Within HSE06 hybrid DFT, FrRb2Ag3Sb2 (R-3m, #166) is found to have a formation energy of -0.4 eV atom⁻¹.
Within HSE06+D3(BJ), IrSnSe4 (P2/m, #10) is found to have a formation energy of -0.4 eV atom⁻¹.
Within MACE-MPA-0 (machine-learned potential), CoPd4Ga5 (P4/mmm) is found to have a formation energy of -0.5 eV atom⁻¹.
Ge4SO7 (R3, #146) was studied in r2SCAN meta-GGA, where its formation energy equals -1.2 eV atom⁻¹.
Within DFT-LDA, LuCuP2Se6 (P-31c, #163) (remark: doubtful: it includes the strain energy of another functional's geometry) is found to have a formation energy of -0.5 eV atom⁻¹.
Within LAK, Ti2Co3Cu (R-3m) (remark: doubtful: it includes the strain energy of another functional's geometry) is found to have a formation energy of -0.1 eV atom⁻¹.
Ag2MgC2O6 (R-3, #148) was studied in r2SCAN meta-GGA, where its formation energy equals -1.5 eV atom⁻¹.
Within GGA-PBEsol, Ba2Pd6GeAs (R-3m, #166) is found to have a formation energy of -0.6 eV atom⁻¹.
GeSi8C (R3m) was studied in GGA-PBEsol, where its formation energy equals 0.2 eV atom⁻¹.
Within HSE06 hybrid DFT, Si5S6 (C2/m, #12) (remark: doubtful: it includes the strain energy of another functional's geometry) is found to have a formation energy of 0.0 eV atom⁻¹.
CaMg2CdTe3Se (P1, #1) was studied in r2SCAN meta-GGA, where its formation energy equals -1.1 eV atom⁻¹.
NbWMoSe6 (P3m1, #156) was studied in OFR2 (remark: doubtful: it includes the strain energy of another functional's geometry), where its formation energy equals -0.7 eV atom⁻¹.
Cd2BiCl (R3m, #160) was studied in TPSS (remark: doubtful: it includes the strain energy of another functional's geometry), where its formation energy equals -0.2 eV atom⁻¹.
Within HSE06 hybrid DFT, FePtSi (P63/mmc, #194) (remark: doubtful) is found to have a formation energy of -0.5 eV atom⁻¹.
Ba2GaAgO4 (P4/mmm) was studied in HSE06 hybrid DFT, where its formation energy equals -2.0 eV atom⁻¹.
MgCdCu3Ga (P63mc, #186) was studied in r2SCAN+rVV10 (remark: doubtful: it includes the strain energy of another functional's geometry), where its formation energy equals -0.2 eV atom⁻¹.
Within PET-OMAD-S (machine-learned potential), SrRh6Sn3Bi (P-6m2, #187) is found to have a formation energy of -0.4 eV atom⁻¹.
Sc2AsSbO8 (Cmmm, #65) was studied in AM05 (remark: doubtful: it includes the strain energy of another functional's geometry), where its formation energy equals -2.2 eV atom⁻¹.
ZrSeS (P-4m2) was studied in MS-B86bl (remark: doubtful: it includes the strain energy of another functional's geometry), where its formation energy equals -1.4 eV atom⁻¹.
Within vdW-DF, Ga3PAs2 (P-3m1, #164) is found to have a formation energy of 0.0 eV atom⁻¹.
Hg2Be2S3Te (Cm) was studied in GGA-PBEsol, where its formation energy equals -0.4 eV atom⁻¹.
Within GGA-PBEsol, Lu3BiO6 (R-3, #148) is found to have a formation energy of -3.0 eV atom⁻¹.
Within DFT-LDA, CoGeOS (P4/nmm, #129) (remark: doubtful: it includes the strain energy of another functional's geometry) is found to have a formation energy of -0.7 eV atom⁻¹.
Within PET-OMat-S (machine-learned potential), Hf5S6Te4 (P3m1) (remark: doubtful: it includes the strain energy of another functional's geometry) is found to have a formation energy of -1.3 eV atom⁻¹.
Within DFT-LDA, Fe2P-type Pt2Ge is found to have a formation energy of -0.4 eV atom⁻¹.
Within r2SCAN meta-GGA, Ru2Co2Al7 (C2/m, #12) is found to have a formation energy of -0.5 eV atom⁻¹.
Within MACE-MPA-0 (machine-learned potential), Ta3WSi2C6 (P3m1, #156) is found to have a formation energy of 0.1 eV atom⁻¹.
Co4Pd3 (R-3m) was studied in SevenNet-l3i5 (machine-learned potential), where its formation energy equals 0.0 eV atom⁻¹.
C16H10ZnN4O2 (P-1, #2) was studied in LAK (remark: doubtful: it includes the strain energy of another functional's geometry), where its formation energy equals -0.2 eV atom⁻¹.
Ta4Mo3W (P4/mmm) was studied in r2SCAN meta-GGA, where its formation energy equals -0.2 eV atom⁻¹.
MnGe2 (I4/mcm) was studied in GGA-PBEsol, where its formation energy equals -0.1 eV atom⁻¹.
ordered Sn0.2Si0.8C (P3m1, #156) was studied in PET-MAD-S 1.6 (machine-learned potential), where its formation energy equals 0.0 eV atom⁻¹.